First-principles data

Crystal, Space group, System, Method, Result
half-Heusler TiRhSb (110) surface, F-43m, 4.3 Å thick layer, BEEF-vdW, E_surf 1.41 J/m2
YOs2Si2 (100) surface, I4/mmm, 4.1 Å thick layer, r2SCAN, electron work function 4.49 eV